We ran DFT-r2SCAN on CaPt2O6 (P-31m) and found that its net magnetic moment μ is 0.22 μB/atom.